{"compound": "Ag2CdSnSe2S2", "space_group": "Fmm2", "method": "r²SCAN+rVV10", "u_rms(S) along a at 298 K [angstrom]": 0.127, "S rms displacement from equilibrium along b, ⟨u_b²⟩^(1/2), at 298 K [angstrom]": 0.178, "S c-axis RMS displacement at 298 K [angstrom]": 0.139}
{"compound": "a-Sb37Se63", "method": "r²SCAN with HSE06's shift", "theoretical Tauc band gap [eV]": 1.465, "refractive index at 1550 nm": 3.163}
{"compound": "Rh2PtCu", "space_group": "R3m", "method": "r2SCAN", "EFG V_zz (Pt) [×10²¹ V/m²]": 0.81, "η_Q(Pt)": 0.00}
{"compound": "Ba2S", "space_group": "P4/nmm", "method": "r²SCAN+rVV10", "density of states at the Fermi energy [per eV per atom]": 0.53}
{"compound": "Ni4RhPt", "space_group": "P4/mmm", "method": "r²SCAN + SOC", "orbital contribution to the Rh magnetic moment with spins oriented along the c axis [μB]": 0.065, "orbital contribution to the Pt magnetic moment with spins oriented along the c axis [μB]": 0.076, "Rh orbital moment for magnetization along the a axis [μB]": 0.068}
{"compound": "Ba6Rh2Pd", "space_group": "P-31m", "method": "r2SCAN", "V/N [A^3/atom]": 41.9}
{"compound": "ScZr4Zn", "space_group": "P4/mmm", "method": "r2SCAN", "number of electrons per f.u. not assigned to any atom": 0.22}
{"compound": "C18H16MnN5O4", "space_group": "P-1", "method": "r²SCAN + SOC", "orbital moment of Mn with magnetisation in the [0.48 0.90 1] direction [μB]": -0.002}